Relaxed structures from a DFT study of these cases, among others:
- a parallel bilayer of CdI2-type ZnI2 in AbC AbC stacking; sites lettered from the bottom, anions in capitals
- a parallel bilayer of CdI2-type ZnI2 in AbC BcA stacking; sites lettered from the bottom, anions in capitals
- a parallel bilayer of CdI2-type ZnI2 midway between AbC AbC and AbC BcA stacking; sites lettered from the bottom, anions in capitals
- a parallel bilayer of CdI2-type ZnI2 in AbC CaB stacking; sites lettered from the bottom, anions in capitals
- a parallel bilayer of CdI2-type ZnI2 sliding from AbC AbC to AbC BcA stacking; sites lettered from the bottom, anions in capitals
- a parallel bilayer of CdI2-type ZnI2 with its upper layer shifted 1/6 of the cell's long diagonal from AbC CaB stacking; sites lettered from the bottom, anions in capitals
- a parallel bilayer of CdI2-type ZnI2 with its upper layer shifted 5/12 of the cell's long diagonal from AbC CaB stacking; sites lettered from the bottom, anions in capitals
- a parallel bilayer of CdI2-type ZnI2 with its upper layer shifted 7/12 of the cell's long diagonal from AbC CaB stacking; sites lettered from the bottom, anions in capitals

They can include metastable forms, forms that only their symmetry keeps from distorting, and reference structures, such as a clean host or a free molecule. Many lattices were held, and may come from another functional.

A free-standing sheet (4 I and 2 Zn atoms), relaxed in r2SCAN+rVV10:
6
Lattice="3.4931 -2.0167 0 3.4931 2.0167 0 0 0 24" pbc="T T F"
I 0 0 6.633
Zn 2.329 0 8.254
I 4.657 0 9.878
I 4.657 0 14.122
Zn 0 0 15.746
I 2.329 0 17.367

A free-standing sheet (4 I and 2 Zn atoms), relaxed in r2SCAN+rVV10 with the layers' lateral shift held:
6
Lattice="3.4931 -2.0167 0 3.4931 2.0167 0 0 0 24" pbc="T T F"
I 0.016 0 6.793
Zn 2.35 0 8.414
I 4.62 0 10.04
I 5.86 0 13.96
Zn 1.143 0 15.586
I 3.477 0 17.207

A free-standing sheet (4 I and 2 Zn atoms), relaxed in r2SCAN+rVV10:
6
Lattice="3.4931 -2.0167 0 3.4931 2.0167 0 0 0 24" pbc="T T F"
I 0 0 6.966
Zn 2.329 0 8.588
I 4.657 0 10.21
I 0 0 13.79
Zn 2.329 0 15.412
I 4.657 0 17.034

A free-standing sheet (4 I and 2 Zn atoms), relaxed in r2SCAN+rVV10 with the layers' lateral shift held:
6
Lattice="3.4931 -2.0167 0 3.4931 2.0167 0 0 0 24" pbc="T T F"
I 6.981 0 6.936
Zn 2.308 0 8.557
I 4.683 0 10.181
I 0.556 0 13.819
Zn 2.932 0 15.443
I 5.245 0 17.064

A free-standing sheet (4 I and 2 Zn atoms), relaxed in r2SCAN+rVV10 with the layers' lateral shift held:
6
Lattice="3.4931 -2.0167 0 3.4931 2.0167 0 0 0 24" pbc="T T F"
I 6.985 0 6.905
Zn 2.312 0 8.526
I 4.676 0 10.15
I 1.146 0 13.85
Zn 3.51 0 15.474
I 5.823 0 17.095

A free-standing sheet (4 I and 2 Zn atoms), relaxed in r2SCAN+rVV10 with the layers' lateral shift held:
6
Lattice="3.4931 -2.0167 0 3.4931 2.0167 0 0 0 24" pbc="T T F"
I 6.983 0 6.928
Zn 2.343 0 8.55
I 4.647 0 10.172
I 1.757 0 13.828
Zn 4.061 0 15.45
I 6.408 0 17.072

A free-standing sheet (4 I and 2 Zn atoms), relaxed in r2SCAN+rVV10:
6
Lattice="3.4931 -2.0167 0 3.4931 2.0167 0 0 0 24" pbc="T T F"
I 0 0 6.96
Zn 2.329 0 8.581
I 4.657 0 10.203
I 2.329 0 13.797
Zn 4.657 0 15.419
I 0 0 17.04

A free-standing sheet (4 I and 2 Zn atoms), relaxed in r2SCAN+rVV10 with the layers' lateral shift held:
6
Lattice="3.4931 -2.0167 0 3.4931 2.0167 0 0 0 24" pbc="T T F"
I 6.976 0 6.784
Zn 2.305 0 8.406
I 4.691 0 10.03
I 3.459 0 13.97
Zn 5.846 0 15.594
I 1.175 0 17.216

A free-standing sheet (4 I and 2 Zn atoms), relaxed in rev-vdW-DF2:
6
Lattice="3.4985 -2.0199 0 3.4985 2.0199 0 0 0 24" pbc="T T F"
I 0 0 6.647
Zn 2.332 0 8.283
I 4.665 0 9.922
I 4.665 0 14.078
Zn 0 0 15.717
I 2.332 0 17.353

A free-standing sheet (4 I and 2 Zn atoms), relaxed in rev-vdW-DF2 with the layers' lateral shift held:
6
Lattice="3.4985 -2.0199 0 3.4985 2.0199 0 0 0 24" pbc="T T F"
I 0.031 0 6.81
Zn 2.346 0 8.446
I 4.62 0 10.085
I 5.875 0 13.915
Zn 1.152 0 15.554
I 3.468 0 17.19

A free-standing sheet (4 I and 2 Zn atoms), relaxed in rev-vdW-DF2:
6
Lattice="3.4985 -2.0199 0 3.4985 2.0199 0 0 0 24" pbc="T T F"
I 0 0 6.98
Zn 2.332 0 8.616
I 4.665 0 10.253
I 0 0 13.747
Zn 2.332 0 15.384
I 4.665 0 17.02

A free-standing sheet (4 I and 2 Zn atoms), relaxed in rev-vdW-DF2 with the layers' lateral shift held:
6
Lattice="3.4985 -2.0199 0 3.4985 2.0199 0 0 0 24" pbc="T T F"
I 6.98 0 6.954
Zn 2.324 0 8.59
I 4.69 0 10.228
I 0.558 0 13.772
Zn 2.924 0 15.41
I 5.265 0 17.046

A free-standing sheet (4 I and 2 Zn atoms), relaxed in rev-vdW-DF2 with the layers' lateral shift held:
6
Lattice="3.4985 -2.0199 0 3.4985 2.0199 0 0 0 24" pbc="T T F"
I 6.987 0 6.913
Zn 2.328 0 8.548
I 4.68 0 10.187
I 1.151 0 13.813
Zn 3.503 0 15.452
I 5.841 0 17.087

A free-standing sheet (4 I and 2 Zn atoms), relaxed in rev-vdW-DF2 with the layers' lateral shift held:
6
Lattice="3.4985 -2.0199 0 3.4985 2.0199 0 0 0 24" pbc="T T F"
I 0.002 0 6.938
Zn 2.334 0 8.574
I 4.662 0 10.211
I 1.752 0 13.789
Zn 4.08 0 15.426
I 6.412 0 17.062

A free-standing sheet (4 I and 2 Zn atoms), relaxed in rev-vdW-DF2:
6
Lattice="3.4985 -2.0199 0 3.4985 2.0199 0 0 0 24" pbc="T T F"
I 0 0 6.967
Zn 2.332 0 8.602
I 4.665 0 10.239
I 2.332 0 13.761
Zn 4.665 0 15.398
I 0 0 17.033

A free-standing sheet (4 I and 2 Zn atoms), relaxed in rev-vdW-DF2 with the layers' lateral shift held:
6
Lattice="3.4985 -2.0199 0 3.4985 2.0199 0 0 0 24" pbc="T T F"
I 6.98 0 6.783
Zn 2.32 0 8.419
I 4.694 0 10.059
I 3.469 0 13.941
Zn 5.843 0 15.581
I 1.184 0 17.217

A free-standing sheet (4 I and 2 Zn atoms), relaxed in optB86b-vdW:
6
Lattice="3.4899 -2.0149 0 3.4899 2.0149 0 0 0 24" pbc="T T F"
I 0 0 6.653
Zn 2.327 0 8.289
I 4.653 0 9.927
I 4.653 0 14.073
Zn 0 0 15.711
I 2.327 0 17.347

A free-standing sheet (4 I and 2 Zn atoms), relaxed in optB86b-vdW with the layers' lateral shift held:
6
Lattice="3.4899 -2.0149 0 3.4899 2.0149 0 0 0 24" pbc="T T F"
I 0.029 0 6.809
Zn 2.34 0 8.444
I 4.611 0 10.083
I 5.859 0 13.917
Zn 1.15 0 15.556
I 3.46 0 17.191

A free-standing sheet (4 I and 2 Zn atoms), relaxed in optB86b-vdW:
6
Lattice="3.4899 -2.0149 0 3.4899 2.0149 0 0 0 24" pbc="T T F"
I 0 0 6.981
Zn 2.327 0 8.616
I 4.653 0 10.253
I 0 0 13.747
Zn 2.327 0 15.384
I 4.653 0 17.019

A free-standing sheet (4 I and 2 Zn atoms), relaxed in optB86b-vdW with the layers' lateral shift held:
6
Lattice="3.4899 -2.0149 0 3.4899 2.0149 0 0 0 24" pbc="T T F"
I 6.964 0 6.954
Zn 2.318 0 8.589
I 4.678 0 10.227
I 0.557 0 13.773
Zn 2.917 0 15.411
I 5.251 0 17.046

A free-standing sheet (4 I and 2 Zn atoms), relaxed in optB86b-vdW with the layers' lateral shift held:
6
Lattice="3.4899 -2.0149 0 3.4899 2.0149 0 0 0 24" pbc="T T F"
I 6.97 0 6.916
Zn 2.322 0 8.551
I 4.667 0 10.189
I 1.149 0 13.811
Zn 3.494 0 15.449
I 5.826 0 17.084

A free-standing sheet (4 I and 2 Zn atoms), relaxed in optB86b-vdW with the layers' lateral shift held:
6
Lattice="3.4899 -2.0149 0 3.4899 2.0149 0 0 0 24" pbc="T T F"
I 0.001 0 6.937
Zn 2.327 0 8.572
I 4.651 0 10.21
I 1.747 0 13.79
Zn 4.071 0 15.428
I 6.397 0 17.063

A free-standing sheet (4 I and 2 Zn atoms), relaxed in optB86b-vdW:
6
Lattice="3.4899 -2.0149 0 3.4899 2.0149 0 0 0 24" pbc="T T F"
I 0 0 6.967
Zn 2.327 0 8.602
I 4.653 0 10.239
I 2.327 0 13.761
Zn 4.653 0 15.398
I 0 0 17.033

A free-standing sheet (4 I and 2 Zn atoms), relaxed in optB86b-vdW with the layers' lateral shift held:
6
Lattice="3.4899 -2.0149 0 3.4899 2.0149 0 0 0 24" pbc="T T F"
I 6.961 0 6.79
Zn 2.315 0 8.425
I 4.683 0 10.064
I 3.46 0 13.936
Zn 5.828 0 15.575
I 1.182 0 17.21

A free-standing sheet (4 I and 2 Zn atoms), relaxed in LDA:
6
Lattice="3.4132 -1.9706 0 3.4132 1.9706 0 0 0 24" pbc="T T F"
I 0 0 6.741
Zn 2.275 0 8.342
I 4.551 0 9.945
I 4.551 0 14.055
Zn 0 0 15.658
I 2.275 0 17.259

A free-standing sheet (4 I and 2 Zn atoms), relaxed in LDA with the layers' lateral shift held:
6
Lattice="3.4132 -1.9706 0 3.4132 1.9706 0 0 0 24" pbc="T T F"
I 0.016 0 6.896
Zn 2.284 0 8.496
I 4.526 0 10.101
I 5.714 0 13.899
Zn 1.129 0 15.504
I 3.397 0 17.104

A free-standing sheet (4 I and 2 Zn atoms), relaxed in LDA:
6
Lattice="3.4132 -1.9706 0 3.4132 1.9706 0 0 0 24" pbc="T T F"
I 0 0 7.11
Zn 2.275 0 8.71
I 4.551 0 10.314
I 0 0 13.686
Zn 2.275 0 15.29
I 4.551 0 16.89

A free-standing sheet (4 I and 2 Zn atoms), relaxed in LDA with the layers' lateral shift held:
6
Lattice="3.4132 -1.9706 0 3.4132 1.9706 0 0 0 24" pbc="T T F"
I 6.813 0 7.072
Zn 2.268 0 8.671
I 4.571 0 10.276
I 0.549 0 13.724
Zn 2.851 0 15.329
I 5.133 0 16.928

A free-standing sheet (4 I and 2 Zn atoms), relaxed in LDA with the layers' lateral shift held:
6
Lattice="3.4132 -1.9706 0 3.4132 1.9706 0 0 0 24" pbc="T T F"
I 6.817 0 7.033
Zn 2.271 0 8.633
I 4.564 0 10.237
I 1.125 0 13.763
Zn 3.417 0 15.367
I 5.698 0 16.967

A free-standing sheet (4 I and 2 Zn atoms), relaxed in LDA with the layers' lateral shift held:
6
Lattice="3.4132 -1.9706 0 3.4132 1.9706 0 0 0 24" pbc="T T F"
I 0 0 7.055
Zn 2.276 0 8.655
I 4.551 0 10.258
I 1.707 0 13.742
Zn 3.982 0 15.345
I 6.258 0 16.945

A free-standing sheet (4 I and 2 Zn atoms), relaxed in LDA:
6
Lattice="3.4132 -1.9706 0 3.4132 1.9706 0 0 0 24" pbc="T T F"
I 0 0 7.083
Zn 2.275 0 8.683
I 4.551 0 10.286
I 2.275 0 13.714
Zn 4.551 0 15.317
I 0 0 16.917

A free-standing sheet (4 I and 2 Zn atoms), relaxed in LDA with the layers' lateral shift held:
6
Lattice="3.4132 -1.9706 0 3.4132 1.9706 0 0 0 24" pbc="T T F"
I 6.817 0 6.88
Zn 2.269 0 8.479
I 4.566 0 10.084
I 3.398 0 13.916
Zn 5.695 0 15.521
I 1.147 0 17.12

A free-standing sheet (4 I and 2 Zn atoms), relaxed in r2SCAN+rVV10 with the layers' lateral shift held:
6
Lattice="3.4931 -2.0167 0 3.4931 2.0167 0 0 0 24" pbc="T T F"
I 3.491 1.997 6.859
Zn 2.318 -0.01 8.48
I 4.67 0.029 10.104
I 1.152 0.475 13.896
Zn 3.504 0.514 15.52
I 5.824 0.524 17.141
